DFT results

compound, method, electron DOS mass m_de [m0], effective DOS N_c (T = 300 K) [per cm³], energy separation between the two lowest conduction bands [eV], m_h [m0], hole DOS effective mass [m0], effective density of states in the valence band at 300 K [per cm³]
potassium Kurrol's salt (KPO3), r2SCAN, 0.55, 1e+19, 0.82, 30, 17, 1.7e+21